thermal NiAl ALD on Al-terminated NiAl(100) with Ni(iPr2DAD)2 as the nickel source and Al(CH3)3 as the subsequent co-reactant (doses: 10 Pa for 2 s then 100 Pa for 10 s, with 5 s purges, iPr-dad: 1,4-diisopropyl-1,4-diazabutadiene) was studied in a mean-field microkinetic model on RPBE//rev-vdW-DF2 (worse than guessing on published processes) (remark: this model missed its lab check; the model has no sink for the precursor's carbon, so any that stays limits growth; no growth of NiAl, with solid C favoured; that may be false, as this functional puts deposition too far uphill), where its net Al loading per cycle at T = 200 °C equals 0.0063 atoms/nm² and its net Ni loading per cycle at T = 200 °C equals 0.00 atoms/nm².
thermal ALD of CuAl on Al/Cu-terminated η2-CuAl(001) (axes b < c < a) from Cu(P(CH3)3)Cp, then Al(CH3)3, then H2 (doses: 10 Pa for 2 s then 100 Pa for 10 s then 100 Pa for 10 s, with 5 s purges) was studied in a mean-field microkinetic model on r2SCAN+rVV10//rev-vdW-DF2 (worse than guessing on published processes) (remark: this model missed its lab check; the precursor already loosens a ligand as it lands; the model has no sink for the precursor's carbon, so any that stays limits growth; saturation is unsure, as dense layers rebuild the surface; self-limited growth, off the film's composition, with solid C favoured), where its net Al loading per cycle at T = 300 °C equals 3.0 atoms/nm² and its net Cu loading per cycle at T = 300 °C equals 4.6 atoms/nm².